## aqueous conversion of [RuO2(OH)(H2O)2]⁺ (trigonal bipyramidal, singlet) to [RuO(OH)3(H2O)2]⁺ (octahedral, singlet), mass-balanced with liquid-phase water
PBE0-D3(BJ)/SMD//B3LYP-D4 with no outer waters results
remark: not checked against measurements; a closed shell was kept, though an open one is lower
standard Gibbs energy change at 25 °C: 22.8 kJ/mol

## aqueous conversion of [Cu(CH2N5)(OH)(H2O)3] (square pyramidal, doublet, ligand bound by 1 ring N) to [Cu(CH2N5)(OH)(H2O)2] (square planar, doublet, ligand bound by 1 ring N), balanced by liquid water; ligand, in any protonation state: 5-aminotetrazolate
PBE0-D3(BJ)/SMD//B3LYP-D4 with no outer waters results
remark: not checked against measurements
standard Gibbs energy change at 25 °C: -0.8 kJ/mol